Computed values

We ran r2SCANh on Cu4O3(O2) (space group C2/c) and found that its band gap by r2SCANh is 2.00 eV and its excess of the least direct gap over the band gap by r2SCANh is 0.11 eV.

When tetragonal Ca$_{2}$MgMn$_{2}$O$_{2}$N$_{2}$ (space group I4/mmm) is calculated with r2SCANh, the band gap by r2SCANh is 1.88 eV and the excess of the least direct gap over the band gap by r2SCANh is 0.17 eV.